DFT results

## cubic Lu2O4Zn in Fd-3m
r²SCAN results
net spin moment: 0.00 μB per atom